First-principles data

α-cristobalite SiO2(101) with 4.9 Cl per nm², etch step (*O)2SiCl2 + HCl(g) + H2O(g) → (*O)SiCl3 + *OH + H2O(g) (HCl breaking the Si-O back bond, with H2O as the proton's relay; once the site has reacted with 1 HCl), 1.63 nm² cell by transition-state theory on HSE06-D3(BJ)//r2SCAN+rVV10 (remark: r2SCAN+rVV10 missed its lab check on barriers) => log₁₀[k(25 °C)/s⁻¹] for reaction from the adsorbed complex -18.0, log₁₀[k(250 °C)/s⁻¹] for reaction from the adsorbed complex -6.3, log₁₀[k(600 °C)/s⁻¹] for reaction from the adsorbed complex -0.1